Simulation summary

strontium scandium silver telluride (Sr₂ScAgTe₄) (space group P2/m)
functional: r2SCAN meta-GGA
mh* (harmonic average over directions): 0.405 m_0
arithmetic mean of the Voigt and Reuss shear moduli: 20.64 GPa
isotropic Young's modulus in the Voigt–Reuss–Hill (VRH) scheme: 53.53 GPa
VRH Poisson's ratio: 0.297
longitudinal sound velocity vl (polycrystalline): 3.618 km/s
transverse sound velocity vt of the polycrystalline aggregate: 1.944 km/s

In2ZrTiF10 (space group Cm)
functional: DFT (PBEsol)
remark: doubtful
mh* (harmonic average over directions): 0.973 m_0

MnAs2F12 (space group P-1)
functional: HSEsol
remark: doubtful
mh* (harmonic average over directions): 6.193 m_0

SrTeH₆ (space group C2/m)
functional: DFT-LDA
remark: doubtful
mh* (harmonic average over directions): 0.375 m_0

ordered Rb₀.₅K₀.₅SbS₂ (space group C2)
functional: r2SCAN meta-GGA
mh* (harmonic average over directions): 1.145 m_0

CsSrTeF (space group P4/nmm)
functional: HSE06 hybrid DFT
mh* (harmonic average over directions): 1.053 m_0

SnSe (space group P21/m), sheet, 2 layers
functional: DFT-LDA
remark: doubtful: the cells may differ in a second way, such as a distortion that only some of them made, so their differences needn't come from the stated change
mh* (harmonic average over directions): 0.144 m_0

SnZrBr6 (space group C2/m)
functional: HSE06+D3
remark: doubtful
mh* (harmonic average over directions): 0.417 m_0

Ba2Ti3Se8 (space group C2/m)
functional: DFT (PBEsol)
remark: doubtful: the gap is so narrow that the bands may be inverted
mh* (harmonic average over directions): 0.358 m_0

Sr2Ca2Bi2S (space group I4/mmm)
functional: r²SCAN+SOC
mh* (harmonic average over directions): 0.166 m_0

Ba2PdSe (space group R-3m)
functional: r2SCAN meta-GGA
mh* (harmonic average over directions): 0.450 m_0

Ba2CaAl2P4 (space group C2/m)
functional: TASK
mh* (harmonic average over directions): 0.820 m_0

CaYAsS (space group R3m)
functional: AM05
mh* (harmonic average over directions): 0.359 m_0

lead carbonate (space group R32)
functional: r2SCAN meta-GGA
mh* (harmonic average over directions): 2.212 m_0

Al2GaS3 (space group C2/m)
functional: r²SCAN+D3(BJ)
mh* (harmonic average over directions): 1.786 m_0
mixing energy relative to GaS and AlS in the C2/m structure: -9.865 meV atom⁻¹

ordered Mg₀.₅Hg₀.₅I (space group R-3m)
functional: AM05
mh* (harmonic average over directions): 1.255 m_0

LaSeO₃F (space group P2₁/m)
functional: DFT (PBEsol)
mh* (harmonic average over directions): 1.974 m_0
arithmetic mean of the Voigt and Reuss shear moduli: 14.47 GPa
isotropic Young's modulus in the Voigt–Reuss–Hill (VRH) scheme: 38.52 GPa
VRH Poisson's ratio: 0.331
longitudinal sound velocity vl (polycrystalline): 3.729 km/s

ordered Ba₀.₂₅Sr₀.₇₅Se₀.₇₅Te₀.₂₅ (space group Pmmm)
functional: r2SCAN meta-GGA
mh* (harmonic average over directions): 0.484 m_0
arithmetic mean of the Voigt and Reuss shear moduli: 25.57 GPa
isotropic Young's modulus in the Voigt–Reuss–Hill (VRH) scheme: 63.31 GPa
mixing energy relative to Ba₄Se₃Te and Sr₄Se₃Te in the Pmmm structure: 5.940 meV atom⁻¹
VRH Poisson's ratio: 0.238
longitudinal sound velocity vl (polycrystalline): 3.997 km/s

LaSnSbO6 (space group P312)
functional: r2SCAN meta-GGA
remark: doubtful
mh* (harmonic average over directions): 2.957 m_0

Cd2SnBr6 (space group C2/m)
functional: r²SCAN+D3(BJ)
remark: doubtful
mh* (harmonic average over directions): 1.265 m_0

Ga₂BN₃ (space group Amm2)
functional: r²SCAN+rVV10
mh* (harmonic average over directions): 2.886 m_0

rubidium vanadium nitride (RbVN₂) (space group I-42d)
functional: DFT (PBEsol)
mh* (harmonic average over directions): 0.409 m_0

InPbClI₂ (space group Cmcm), sheet, number of layers: 1
functional: SOGGA
mh* (harmonic average over directions): 0.662 m_0

barium lutetium oxide (Ba₃Lu₄O₉) (space group R3)
functional: DFT (PBEsol)
mh* (harmonic average over directions): 1.082 m_0